DFT results

| Crystal | Case | Functional | Remark | Result |
|---|---|---|---|---|
| SiH(CH₃)₃* → Si(CH₃)₃* + H* step on the (0001) facet of Ru precovered with 1.3 hfac per nm² | 1.59 nm² cell, hfac: hexafluoroacetylacetonate | RPBE//rev-vdW-DF2 | an adsorbed state may be short-lived; it may split as it lands; no saddle was found on the path; the reactant is unbound in this method, so this means little; the top lies below the separated reactants or products | energy of the proposed path's top above the adsorbed reactant -0.05 eV |
| dissociation of adsorbed Al(CH₃CH(CH₂)CH₃)2(EtCp) into Al(CH₃CH(CH₂)CH₃)(EtCp) and CH₃CH(CH₂)CH₃, both adsorbed, on Al-terminated NiAl(100) | - | optB88-vdW//rev-vdW-DF2 | the same calculation in rev-vdW-DF2 missed its lab check; a bond is so stretched that an adsorbate may be little more than its pieces; an adsorbate's ring lies on the surface, and has nearly left its metal; no saddle was found on the path | energy of the proposed path's top above the adsorbed reactant 0.08 eV |
| PF₃(ads) → PF₂(ads) + F(ads) on Al-terminated Ni₂Al₃(101̄1) | - | optB88-vdW//rev-vdW-DF2 | the same calculation in rev-vdW-DF2 missed its lab check; an adsorbate has partly split; no saddle, as the path falls straight to the products; further bonds break past the saddle; the top lies below the separated reactants or products | energy of the proposed path's top above the adsorbed reactant -0.01 eV |
| reaction Ru(C6H6)(chd)* → Ru(C6H6)* + chd* on Al-terminated RuAl(100) precovered with 22.3 Ru per nm² | 1.61 nm² cell, chd: 1,3-cyclohexadiene | r2SCAN+rVV10//rev-vdW-DF2 | the same calculation in rev-vdW-DF2 missed its lab check on clean surfaces' barriers; the surface itself rearranges; may include the slab's own magnetism; an adsorbate's ring lies on the surface, and has nearly left its metal; it may split as it lands; the search may have missed a lower arrangement of the layer; no saddle, and the path may rise further | energy of the proposed path's top above the adsorbed reactant 1.74 eV |
| the reaction N2O* → N2* + O* on Rh(111) precovered with 1.9 (EtCp) per nm² | 1.57 nm² cell | RPBE//rev-vdW-DF2 | no saddle was found on the path; the reactant is unbound in this method, so this means little; the top lies below the separated reactants or products | energy of the proposed path's top above the adsorbed reactant -0.01 eV |
| dissociation of adsorbed Al(CH₃O)(CH₃)₂ into adsorbed Al(CH₃O)(CH₃) and CH₃ on the Al-terminated (110) surface of D0₂₃ ZrAl₃ | - | RPBE//rev-vdW-DF2 | no saddle, as the path falls straight to the products; the top lies below the separated reactants or products | energy of the proposed path's top above the adsorbed reactant -0.08 eV; energy of the proposed path's top relative to the gas-phase reactant -1.03 eV |